Br6 Cs1 K2 Rb3 in Cmmm by PBE → average distance between K and its 8 nearest neighbours 3.603 Å